Simulation summary

When an N atom (bonded to 2 C and Si) of intact adsorbed trimethyl(pyrrolidino)silane on O-precovered Ru(0001) (0.25 ML, hcp sites, 2×2) (coverage = 0.99/nm2) is calculated with PBEsol ΔSCF on r²SCAN+rVV10 geometries (remark: not checked against measurements), the core-level N 1s binding-energy shift (relative to N bonded to 2 C and Si in gaseous SiMe3(NC4H8), after adding the adsorbate-free surface's work function) is -0.04 eV.

We ran PBEsol ΔSCF on r²SCAN geometries on an N atom (bonded to 1 Al at 2.04 Å and 5 Ti at 2.07 to 2.23 Å; bonded to the added Al; 1.0 Å into the electrode from the electrode's outer plane that the polarization points towards) at Al on Ti's site (in the electrode's outer plane that the polarization points towards) in a stack of TiN(111)/orthorhombic Hf0.5Zr0.5O2/TiN(111) stack with 5.6 additional O atoms per nm² (remark: atoms' shifts narrowly missed their lab check; one small model of the interface; the oxide has a head-to-head domain wall) and found that its change in the same atom's N 1s binding energy on introducing the defect is -0.25 eV, its initial-state part of the defect-induced N 1s BE shift (same atom, with vs. without the defect) is -0.31 eV and its final-state contribution to the N 1s core-level shift relative to the same atom without the defect is 0.06 eV.

We ran r²SCAN ΔSCF on the Si(Hf)–N(i) center in m-hafnium oxide (charge +1, atom: N with 2 O at 1.42 to 1.49 Å, 1 Si at 1.80 Å and 2 Hf at 2.79 to 2.93 Å, part of the defect) (remark: such values missed their lab check) and found that its N 1s XPS chemical shift vs. N on the O site (q = -1) is 6.13 eV, its initial-state contribution to the N 1s core-level shift relative to substitutional N on the O site in charge state -1 is 5.37 eV and its final-state relaxation contribution to the N 1s BE shift (reference: N on the O sublattice at charge -1) is 0.76 eV.

We ran RPBE ΔSCF on r²SCAN+rVV10 geometries on an N atom (in C4H12NSi; bonded to 2 C and Si, and to Ir of the surface) of reacted SiMe3(NMe2) (split into C4H12NSi (on Ir and O) and CH3 (on O)) on Ir(111), with a quarter layer of O in fcc hollows (2×2) (coverage 0.98 per nm²) (remark: not checked against measurements; other products may be lower) and found that its N 1s core-level shift vs. N bound to 2 C and Si in gas-phase DMATMS after adding the work function of the adsorbate-free surface is 1.10 eV.